{"formula": "Fe5Rh3", "sg": "Cmmm", "xc": "DFT (r2SCAN)", "imaginary part of the dielectric constant due to interband transitions at 3 eV": 21, "imaginary part of the dielectric constant due to interband transitions at 5 eV": 6.9}
{"formula": "Ce2Pt8P", "sg": "Amm2", "xc": "DFT (r2SCAN)", "magnetic moment [μB/atom]": 0.17}
{"formula": "Li2PaUN4", "sg": "I-4m2", "xc": "DFT (r2SCAN)", "heat of formation [eV/atom]": -1.52}
{"formula": "Cu2AuZn2", "sg": "C2/m", "xc": "DFT (r2SCAN)", "orbital-resolved DOS at EF for Cu 3d (eV⁻¹ per Cu atom)": 0.069, "orbital-resolved DOS at EF for Au 5d (eV⁻¹ per Au atom)": 0.051, "orbital-resolved DOS at EF for Zn 3d (eV⁻¹ per Zn atom)": 0.006}
{"formula": "Rh10As4P", "sg": "R-3m", "xc": "DFT (r2SCAN)", "C_abs/V of a small sphere in water (400–700 nm) [μm²/μm³]": 18, "C_abs/V of a small sphere in water (700–1350 nm) [μm²/μm³]": 7.8}
{"formula": "Zn5Ga", "sg": "P4/mmm", "xc": "DFT (r2SCAN)", "C_abs/V of a small sphere in water (400–700 nm) [μm²/μm³]": 5.2, "C_abs/V of a small sphere in water (700–1350 nm) [μm²/μm³]": 0.52}
{"formula": "Y3RhPt2InSn2", "sg": "Amm2", "xc": "DFT (r2SCAN)", "average Bader volume per Y atom [Å³]": 15.1, "average Bader volume per Rh atom [Å³]": 21.8, "average Bader volume per Pt atom [Å³]": 28.4, "average Bader volume per In atom [Å³]": 22.0, "average Bader volume per Sn atom [Å³]": 23.2}
{"formula": "C3H5NO3", "sg": "P21/c", "xc": "r2SCAN+rVV10", "elastic modulus c44 [GPa]": 10.6, "elastic modulus c55 [GPa]": 4.3, "elastic modulus c66 [GPa]": 6.6, "elastic modulus c15 [GPa]": -0.4, "elastic modulus c25 [GPa]": 0.6, "elastic modulus c35 [GPa]": -0.2}
{"formula": "Ba5NiAu", "sg": "C2/c", "xc": "DFT (r2SCAN)", "per-atom electron population of the occupied Ba(5p) states": 6.0, "centre of gravity of the occupied Ba 5p states with respect to the Fermi energy [eV]": -14.52, "per-atom electron population of the occupied Ni(3d) states": 9.2, "centre of gravity of the occupied Ni 3d states with respect to the Fermi energy [eV]": -1.62, "per-atom electron population of the occupied Au(5d) states": 9.8, "centre of gravity of the occupied Au 5d states with respect to the Fermi energy [eV]": -4.66}
{"formula": "YCu5Zn7", "sg": "Imm2", "xc": "DFT (r2SCAN)", "reflection dip wavelength λ_dip [nm]": 400, "reflectance R(λ_dip) [%]": 46}
{"formula": "Al23B50", "sg": "P-1", "xc": "DFT (r2SCAN)", "per-atom electron population of the occupied Al(3p) states": 1.4, "centre of gravity of the occupied Al 3p states with respect to the Fermi energy [eV]": -8.33, "per-atom electron population of the occupied B(2p) states": 2.7, "centre of gravity of the occupied B 2p states with respect to the Fermi energy [eV]": -5.69}
{"formula": "CoRuIr4", "sg": "Cmc21", "xc": "DFT (r2SCAN)", "calculated band gap including spin-orbit coupling [eV]": 0.00}
{"formula": "AuGaTe3", "sg": "P-1", "xc": "hybrid DFT (HSE06)", "calculated Eg (direct) [eV]": 0.42, "calculated band gap including spin-orbit coupling [eV]": 0.09, "calculated smallest direct gap including spin–orbit coupling (SOC) [eV]": 0.44}
{"formula": "NbMoIrPt", "sg": "Pmmm", "xc": "DFT (r2SCAN)", "electronic DOS at the Fermi energy [per eV per atom]": 0.47}
{"formula": "GaAlBi", "sg": "P21/m", "xc": "DFT (r2SCAN)", "average partial charge on gallium by Bader partitioning [e]": -0.57, "average partial charge on aluminum by Bader partitioning [e]": 0.85, "average partial charge on bismuth by Bader partitioning [e]": -0.28}
{"formula": "Pd2InO4", "sg": "I41/a", "xc": "DFT (r2SCAN)", "heat of formation [eV/atom]": -1.02}
{"formula": "LaRhSi2", "sg": "P21/m", "xc": "DFT (r2SCAN)", "free-carrier plasma energy without interband screening [eV]": 2.76, "smallest eigenvalue of the unscreened plasma frequency tensor [eV]": 2.38, "lowest plasmon frequency [eV]": 15.50, "solar absorptivity of the opaque material [%]": 49, "daylight transmittance of a 10 nm film [%]": 28, "hyperbolic bandwidth [eV]": 0.00}
{"formula": "C18H20Li2O12", "sg": "P-1", "xc": "r2SCAN+rVV10", "hole effective mass along a direction 12° from [1−10] [m_e]": 0.79, "hole effective mass along a direction 10° from [110] [m_e]": 1.9}
{"formula": "Rb4CrSe4", "sg": "P42/nmc", "xc": "r2SCAN+rVV10", "absolute difference between majority- and minority-spin VBM energies [eV]": 0.56, "energy separation between the spin-up and spin-down conduction band minima [eV]": 1.00}
{"formula": "Nb6InSn", "sg": "Pm-3", "case": "119Sn Mössbauer spectrum", "xc": "DFT (r2SCAN)", "Sn Mössbauer isomer shift with respect to CaSnO3 or SnO2 [mm/s]": 1.41, "QS(Sn) [mm/s]": 0.00}
{"formula": "Zr2Sb", "sg": "I4/mmm", "xc": "DFT (r2SCAN)", "remark": "metallic, and in good metals electrons carry most of the heat", "electronic thermal conductivity from the Wiedemann–Franz law at room temperature [W m-1 K-1]": 20, "Pugh's ratio B/G": 3.20, "longitudinal wave velocity [km/s]": 4.65, "transverse sound velocity [km/s]": 2.18, "vm [km/s]": 2.46, "θ_Debye [K]": 258, "theoretical minimum κL [W m-1 K-1]": 0.63}
{"formula": "SrMn4Sb12", "sg": "Im-3", "xc": "DFT (r2SCAN)", "average partial charge on strontium by Bader partitioning [e]": 1.41, "average partial charge on manganese by Bader partitioning [e]": 0.59, "average partial charge on antimony by Bader partitioning [e]": -0.31}
{"formula": "CsLaCdSe3", "sg": "Cmcm", "xc": "r2SCAN+rVV10", "heat of formation [eV/atom]": -1.65}
{"formula": "LiPrSn2", "sg": "Cmcm", "xc": "DFT (r2SCAN)", "density of states at the Fermi energy including spin-orbit interaction [per eV per atom]": 0.26}
{"formula": "Ca2NI", "sg": "P63/mmc", "xc": "DFT (r2SCAN)", "shear modulus of elasticity [GPa]": 36.0, "modulus of elasticity in tension [GPa]": 88.8, "Poisson's ratio (μ)": 0.23, "density ρ [g/cm³]": 4.03, "bulk modulus [GPa]": 55.0, "A^U": 0.18}
{"formula": "C13H8AgF3N2O3S2", "sg": "P-1", "xc": "r2SCAN+rVV10 shifted to the HSE06 gap", "principal refractive index at 589 nm (33° from a)": 1.58, "refractive index at 589 nm in a direction 32° from the b axis": 1.94, "principal refractive index at 589 nm (57° from a)": 2.15}
{"formula": "CaPd6Sb", "sg": "P4/mmm", "xc": "DFT (r2SCAN)", "intraband plasma frequency [eV]": 3.91, "rms electron group velocity at EF [×10⁵ m/s]": 4.99, "product of electrical resistivity ρ and carrier mean free path λ [×10⁻¹⁶ Ω m²]": 18.5, "minimum plasma frequency [eV]": 3.59, "maximum Drude plasma frequency [eV]": 4.46, "ρλ along the most favorable axis [×10⁻¹⁶ Ω m²]": 14.4}
{"formula": "Pd14PtSe", "sg": "Amm2", "xc": "DFT (r2SCAN)", "zz component of the Se electric-field-gradient tensor in its principal axis system [×10²¹ V/m²]": 7.37, "EFG asymmetry (Se)": 0.09}
{"formula": "Sc6Ge2As3Te", "sg": "C2/m", "xc": "DFT (r2SCAN)", "average Bader volume per Sc atom [Å³]": 11.5, "average Bader volume per Ge atom [Å³]": 31.5, "average Bader volume per As atom [Å³]": 30.5, "average Bader volume per Te atom [Å³]": 34.5}
{"formula": "Ti2Ir3In2", "sg": "R-3m", "xc": "DFT (r2SCAN)", "per-atom electron population of the occupied In(5p) states": 2.2, "centre of gravity of the occupied In 5p states with respect to the Fermi energy [eV]": -3.62}
{"formula": "MnInTiS3", "sg": "Cmcm", "xc": "DFT (r2SCAN)", "heat of formation [eV/atom]": -1.08}
{"formula": "EuZrS3", "sg": "Pnma", "xc": "DFT (r2SCAN)", "elastic modulus c11 [GPa]": 154, "elastic modulus c12 [GPa]": 41.8, "elastic modulus c13 [GPa]": 62.2, "elastic modulus c22 [GPa]": 146, "elastic modulus c23 [GPa]": 38.9, "elastic modulus c33 [GPa]": 99.5}